{"compound": "Mg2ZnCdCl8", "space_group": "P-1", "method": "optB86b-vdW", "remark": "doubtful: it includes the strain energy of another functional's geometry", "enthalpy of mixing ΔH_mix from the C2/m end members MgCdCl4 and MgZnCl4 [meV atom⁻¹]": 4.440}